Calculated properties

When Gd,F-codoped monoclinic HfO$_2$ (P21/c) with Gd on 12.5% of cation sites and F on 6.25% of anion sites (zero stress, one Hf$_{28}$Gd$_4$O$_{60}$F$_4$ special quasirandom structure (SQS)) is calculated with r2SCAN+rVV10, the average Bader charge of Gd is 2.21 e, the average Bader charge of Hf is 2.72 e, the average Bader charge of O is -1.36 e and the average Bader charge of F is -0.81 e.